Zn$_{2}$Ga$_{3}$AlO$_{8}$ [R-3m, No. 166], -1.5% biaxial strain in the (0001) plane by PBEsol → ε(0) 10.2
Bi$_{3}$InS$_{6}$ [R3m, No. 160], +4.5% biaxial strain in the (0001) plane by PET-MAD-S 1.6+D3(BJ) (machine-learned potential) → elastic strain energy 30.73 meV/atom, average in-plane normal stress (+ tensile, − compressive) 4.270 GPa
HfPt3Zr4N2 [Fmmm] by MS-B86bl → calculated band gap E$_{g}$ 0.00 eV
PtNi [R-3m] by r2SCAN+rVV10 → magnetic moment 0.56 μ_B/atom [lab value: PtNi (disordered, Fm-3m): saturation moment per atom 0.25 μB (disordered, vibrating sample magnetometer)]
Li2InAlSeS3 [P1], +0.8% biaxial strain in the (001) plane by HSE06 → first-shell Li bond distance (max.) 2.573 Å, ε$_{⊥}$ (normal to the (001) plane) -0.971 %
CdSiF6 [R-3] by PBEsol → Voigt–Reuss–Hill shear modulus 21.94 GPa, Young's modulus E in the Hill approximation 50.52 GPa, elastic modulus C$_{11}$ 48.23 GPa, elastic modulus C$_{12}$ -5.38 GPa, elastic modulus C$_{13}$ 21.89 GPa
SrCaCd$_{2}$Sn$_{2}$ [P3m1, No. 156] by BEEF-vdW → atomic volume 29.3 A^3/atom
NbWC [P4/nmm, No. 129] by WC (remark: doubtful: it includes the strain energy of another functional's geometry) → formation energy -0.41 eV atom⁻¹
Ba2LaSbO6 [Fm-3m], on the lattice of Ba2YSbO6 by HSE06+BSE → refractive index at 589 nm including excitonic effects 2.087
Ca4AsSe2Cl [I4/mmm] by WC (remark: doubtful) → reciprocal of the direction-averaged inverse hole effective mass 0.566 m_0
SbAsO4 [I41/a] by r²SCAN → reciprocal of the direction-averaged inverse hole effective mass 1.079 m_0, maximum zone-centre vibrational frequency of the computational cell 788.8 1/cm
BaGa$_{2}$O$_{4}$ [P6$_{3}$22, No. 182], on the lattice of BaAl2O4 by MVS → calculated band gap E$_{g}$ 3.99 eV